DFT results

HSE06 ΔSCF on r²SCAN+rVV10 geometries run on clean amorphous InGaZnO4 surface, surface Ga atom (bonded to 4 O, and to N of the adsorbate; 1.9 Å below the adsorbate-free surface's top heavy atom) beside intact adsorbed SiH(NMe2)3, areal coverage of 0.86 per square nanometer (remark: its lab check passed, but had no case like this; one small patch, and a learned potential made the glass; its calibration, in a metal, may not carry over; at best metastable, as a reacted form is lower; a bond of the surface opens) finished: Ga 2p3/2 BE (vs. E_vac of the adsorbate-free surface, one-point calibration to experiment) = 1123.07 eV